First-principles data

Crystal & Space group & Method & Volume per atom [Å3/atom] \\
\hline
PbCdKCsO4 & No. 10 & MACE-MPA-0 (machine-learned potential) & 17.7 \\